Y3Co2Ni(110) slab (No. 123), 4.7-Å-thick slab
functional: DFT-PBEsol
vacuum work function: 2.79 eV

CoCuAl2(110) slab (No. 225), 6.1-Å-thick slab
functional: MVS
vacuum work function: 4.73 eV

Y2SiSe(11-20) slab (No. 166), 10.1-Å-thick slab
functional: DFT-r2SCAN
vacuum work function: 3.72 eV

LaAsS(010) slab (No. 62), 5.9-Å-thick slab
functional: DFT-r2SCAN
vacuum work function: 4.14 eV

Nb2Cu, (001) slab, thickness ~9 Å, Zr replacing the outermost Nb atoms
functional: DFT (LDA)
vacuum work function: 4.07 eV

alpha-Cr(311) slab, 6.4-Å-thick slab
functional: DFT-HSE06
vacuum work function: 4.18 eV
measured: Cr (Im-3m): work function 4.37 eV (300 K, photoelectric threshold)

Ag4Al(110) slab (No. 87), 9.0-Å-thick slab
functional: DFT-r2SCAN
remark: doubtful
vacuum work function: 4.01 eV

UCuBi2(100) slab (No. 129), 4.5-Å-thick slab
functional: DFT (LDA)
remark: not the ground state; doubtful
vacuum work function: 4.57 eV

Ca3Zn4 (Immm), (010) surface, 8.8 Å film
functional: DFT-HSE06
vacuum work function: 3.10 eV

Zr2AlSi2, (100) film, about 8 Å thick (on the ordered crystal's own axes)
functional: DFT-r2SCAN
vacuum work function: 4.20 eV

CrN2 (P-6m2), (11-20) surface, 8.0 Å film
functional: DFT-r2SCAN
remark: doubtful
vacuum work function: 3.31 eV

AuCoO2(11-20) slab (No. 166), 10.0-Å-thick slab
functional: r2SCAN+rVV10
vacuum work function: 4.95 eV

SrCaAg(110) slab (No. 12), 16.1-Å-thick slab
functional: HISS
vacuum work function: 2.56 eV

AgAuCl4, Hg_Ag defect in a sheet, 1/6 substitution
functional: DFT-HSE06
vacuum work function: 5.83 eV

TiAl8(110) slab (No. 139), 12.2-Å-thick slab
functional: DFT (LDA)
vacuum work function: 4.03 eV

Zr2RhAu6(001) slab (No. 12), 12.5-Å-thick slab
functional: DFT-PBEsol
vacuum work function: 4.71 eV

Ba2CoN2, (001) slab, thickness ≈ 13 Å, indices referred to the ordered cell, O substituted for the outermost N
functional: PBEsol+SOC
remark: doubtful
vacuum work function: 1.29 eV

Mg8In3(100) slab (No. 12), 9.6-Å-thick slab
functional: mBEEF
vacuum work function: 3.82 eV

Mn2Hg5(100) slab (No. 127), 14.6-Å-thick slab
functional: DFT-PBEsol
vacuum work function: 4.26 eV

LaIrGa3(100) slab (No. 107), 8.6-Å-thick slab
functional: DFT-PBEsol
vacuum work function: 3.95 eV

Sr3Ga4(100) slab (No. 71), 8.6-Å-thick slab
functional: DFT-HSE06
vacuum work function: 2.98 eV

Ga2PSb, (010) film, about 7 Å thick ({11-20} on the underlying hexagonal axes), with Al for the outermost Ga
functional: DFT (LDA)
vacuum work function: 4.57 eV

AgAl(100) slab (No. 129), 7.1-Å-thick slab
functional: DFT-HSE06
remark: doubtful
vacuum work function: 4.00 eV

Nb8Co (I4/mmm), (100) surface, 4.8 Å film
functional: HISS
remark: doubtful
vacuum work function: 3.69 eV